Calculations on interstitial gallium near the interface between amorphous Al$_2$O$_3$ and the underlying amorphous InGaZn$_4$O$_7$ (0.2 Å into the amorphous Al2O3 from interface 1, bonded to 4 O at charge +3, bonded to 3 O + 2 Zn at charge +1, Fermi level at the VBM of amorphous InGaZn4O7, against α-Ga) with HISS (remark: one site in one model; a hybrid's energy for a metal is a doubtful reference; not checked against measurements) yield an E$_f$ (q = +2) of -4.55 eV and an E$_f$ (q = +1) of -2.12 eV.